{"compound": "otherwise hydrogen-terminated Ge(110) surface", "system": "band of the Ge-H stretch of GeH bonded to three Ge (3 modes per cell) at the reacting site after the step BH3(g) → BH2* + H* (at two bonded surface atoms (bare Ge and bare Ge)), 1.4 nm² cell", "method": "rev-vdW-DF2", "remark": "the product may have lower forms", "mean length of the stretching bonds [Å]": 1.556}
{"compound": "bare Ru(0001)", "system": "band of the symmetric Ru-N stretch of NH2 bonded to two Ru (2 modes per cell) at the reacting site after the step N2H4 → NH2* + NH2* (N2H4 dissociates at its N-N bond), 1.0 nm² cell", "method": "PBEsol", "remark": "the product may have lower forms", "mean length of the stretching bonds [Å]": 2.094}